We ran r2SCAN+rVV10 on an inhibitor layer of (dimethylamino)dimethyl(3,3,3-trifluoropropyl)silane (bound by SiMe2(C2H4CF3)(NMe2) → SiC6H13NF3* + CH3*) on W (110), bare (1.48 nm² cell, 0.7 molecules per nm²) (remark: this form may be reached only by further steps) and found that its fractional surface coverage by the molecules' van der Waals spheres is 0.46, its largest gap diameter is 6.1 Å and its mean thickness of the molecular layer, from the surface to each molecule's top atom is 5.0 Å. We ran r2SCAN+rVV10 on an inhibitor layer of CF3C2H4SH (bound by CF3C2H4SH → C3H4SF3* + ½ H2) on clean (100) surface of TiN (1.78 nm² cell, 0.6 molecules per nm²) and found that its fractional surface coverage by the molecules' van der Waals spheres is 0.18, its largest gap diameter is 11.9 Å and its mean thickness of the molecular layer, from the surface to each molecule's top atom is 4.7 Å. When a full inhibitor layer of octylphosphonic acid (bound by OctPO3H2 → PC8H18O3* + ½ H2) on bare Ru(0001) (1.57 nm² cell, 5.7 molecules per nm²) is calculated with r2SCAN+rVV10 (remark: some protons have moved), the fractional surface coverage by the molecules' van der Waals spheres is 1, the largest gap diameter is 0.0 Å and the mean thickness of the molecular layer, from the surface to each molecule's top atom is 14.0 Å. When an inhibitor layer of trimethoxy(propyl)silane (bound by Si(nPr)(OMe)3 → SiC6H15O3* + ½ H2) on Co (0001), bare (1.47 nm² cell, 0.7 molecules per nm²) is calculated with r2SCAN+rVV10 (remark: a molecule has in effect broken), the fractional surface coverage by the molecules' van der Waals spheres is 0.37, the largest gap diameter is 6.5 Å and the mean thickness of the molecular layer, from the surface to each molecule's top atom is 5.0 Å.